Computed values

Formula & Space group & Theory & Modulus of rigidity (G) [GPa] & Young's modulus (Y) [GPa] \\
\hline
ScS2 & C2/m & r2SCAN & 32 & 79 \\
PdLiH$_2$ & I4$_1$/amd & r2SCAN & 46 & 118 \\